Simulation summary

MS0 gives MoGe5N8 (Pmna) (far pair) a calculated occupied-unoccupied gap of 0.000 eV. hybrid DFT (HSE06) gives Sb4 Te3 (No. 166) a calculated occupied-unoccupied gap of 0.032 eV. hybrid DFT (HSE06) gives a Ca-for-K substitution (Ca(K)) in K2 Li2 S4 Th1 (No. 12) (substitution level 1/8) a calculated occupied-unoccupied gap of 0.000 eV. DFT (PBEsol) predicts that neutral Si on the Nb site (Si(Nb)) in Nb2 Ru1 Si2 (No. 12) (30-site supercell) has a calculated occupied-unoccupied gap of 0.000 eV. revTPSS predicts that a P-for-Se substitution (P(Se)) in Ge3 Se1 Te2 (No. 156) (substitution level 1/4) has a calculated occupied-unoccupied gap of 0.000 eV. DFT (PBEsol) gives Sb substituting for Te (next to 4 Zn) in HgZn2S2Te (P3m1) (1 in 8) a calculated occupied-unoccupied gap of 0.000 eV. HISS gives In4Ga2AsSb5 (P3m1) a calculated occupied-unoccupied gap of 0.174 eV. r2SCAN+rVV10 gives Ni substituting for Ge (6-fold site) in titanite-type CaGe2O5 (C2/c) (1 in 8) a calculated occupied-unoccupied gap of 0.995 eV. LDA+U predicts that a neutral H interstitial (H(i)) in ordered Mg0.1Cd0.1Zn0.8Te (No. 1) (40-site supercell) has a calculated occupied-unoccupied gap of 0.000 eV. DFT (PBEsol) gives a neutral vacancy on the S sublattice (V(S)) (site 1 of 4) in Co1 Li2 S4 Sn1 (No. 7) (32-site supercell) a calculated occupied-unoccupied gap of 0.184 eV. hybrid DFT (HSE06) predicts that a Te-for-P substitution (Te(P)) (site 1 of 2) in Mg1 P2 (No. 96) (substitution level 1/32) has a calculated occupied-unoccupied gap of 0.000 eV. DFT (PBEsol) gives a substitutional W atom (W(Si)) (site 2 of 3) in open-framework silicon (Si24) (substitution level 1/36) a calculated occupied-unoccupied gap of 0.093 eV.